Simulation summary

We ran DFT-LDA on rock-salt silver iodide(110) (slab thickness = 8.5 Å) and found that its E_vac − E_CBM is 4.12 eV. When an O-on-N substitution (O_{N}) in Hf₃ZnN (space group #63) (site fraction 1/6) is calculated with r2SCAN+rVV10, the DOS near EF (about ±0.4 eV) is 0.537 states/eV per atom. When ZrSnS4 (space group P2/m) is calculated with SevenNet-0+D3(BJ) (machine-learned potential), the arithmetic mean of the Voigt and Reuss shear moduli is 17.68 GPa, the VRH-averaged elastic modulus E is 45.23 GPa and the isotropic Poisson ratio (VRH) is 0.279. When a neutral vacancy on the Ba sublattice (V_{Ba}) in Ba₄As₃ (space group #220) (28-atom supercell, As-rich conditions) is calculated with DFT (PBEsol), the formation enthalpy is 1.83 eV. We ran PET-OMAD-S (machine-learned potential) on Ta2ZrN3 (space group P-62m) and found that its enthalpy of formation is -1.44 eV/atom. When a N-on-O substitution (N_{O}) (site 4 of 6) in Mg₃CdZn₂O₆ (space group #156) (site fraction 1/18) is calculated with revPBE (remark: doubtful: it includes the strain energy of another functional's geometry), the substitution energy is 4.30 eV. When a neutral Ge vacancy in SnGeO4 (space group Pnc2) (24-atom cell) is calculated with PBEsol+D3(BJ), the total magnetization of the cell is 4 μ_B and the largest local spin magnetic moment μ_spin is 0.392 μ_B. When neutral W on the Zn site (W_{Zn}) in monoclinic zinc tungstate (cell size N_atoms = 24) is calculated with DFT (PBE) (remark: doubtful: the moment doesn't fit the electron count, so bands are partly filled on this k-mesh), the calculated largest eigenvalue gap in the neighborhood of the Fermi level is 2.284 eV and the calculated occupied-unoccupied gap is 0.000 eV. We ran DFT (PBE) on a neutral Cu interstitial in MoSiC2 (space group P63mc) (32-atom cell) and found that its DOS near EF (about ±0.4 eV) is 0.428 states/eV per atom. When Cu2AgTaSe4 (space group P-42m) is calculated with PET-OMat-S (machine-learned potential) (remark: doubtful: the cell and its end members may not have kept one structure), the formation energy referenced to the P4̄3m phases of Cu₃TaSe₄ and Ag₃TaSe₄ is -5.796 meV per atom. We ran r2SCAN+rVV10 on tetragonal tungsten(VI) oxide(100) (space group #130) (slab thickness = 10.5 Å) and found that its E_vac − E_CBM is 7.11 eV. When WO3 (P21/c) is measured, the electron affinity is 6.4 eV. When tin disulfide (space group #122) is calculated with r2SCAN+rVV10 (remark: doubtful: it relaxed to a cell whose proportions differ from the given one's by over 8%), the cell volume per atom is 27.0 Å³ per atom. When an ultrathin sheet of HfZrS₄ (space group #10) (2 ML) is calculated with DFT-LDA, the valence band maximum below the vacuum level is 6.49 eV. When GaAlB₂N₄(112̄0) (space group #156) (slab thickness = 5.8 Å) is calculated with RPBE (remark: doubtful: it includes the strain energy of another functional's geometry), the γ_surf is -0.06 J m-2. When SrSnS₃(010) (space group #62) (slab thickness = 3.9 Å) is calculated with DFT (PBEsol), the E_vac − E_CBM is 3.94 eV. We ran DFT (PBEsol) on a neutral vacancy on the Cu sublattice (V_{Cu}) (next to 4 Al and 8 Cu) in Cu₃Al (space group #47) (32-atom supercell, Al-rich conditions) and found that its formation enthalpy is 0.81 eV.